Calculated properties

TiF₄ + Si → TiF₃ + SiF (all species adsorbed on Si/Ti-terminated Ti₅Si₃(0001)) was studied in rev-vdW-DF2 (remark: the program warned about an electronic state; a lower path, on which other bonds change too, may exist), where its Ti-F distance in the transition state (breaking bond) equals 2.02 Å, its F-Si distance in the transition state (forming bond) equals 2.00 Å, its magnitude of the transition state's imaginary frequency (rigid slab) equals 132 cm-1, its net Bader charge on the adsorbate in the transition state equals -1.00 e and its zero-point correction to the forward barrier equals -0.04 eV.
TiF₄* dissociation into TiF₃* and F* on Al-terminated Al₃Ti(110) with 17.1 preadsorbed H atoms per nm² (1.4 nm² cell) was studied in rev-vdW-DF2 (remark: the layer rearranges into a higher form than its reference, and a lower one may exist; the search may have missed a lower arrangement of the layer), where its Ti-F distance in the transition state (breaking bond) equals 3.75 Å, its magnitude of the transition state's imaginary frequency (rigid slab) equals 54 cm-1, its net Bader charge on the adsorbate in the transition state equals -2.14 e and its zero-point correction to the forward barrier equals -0.02 eV.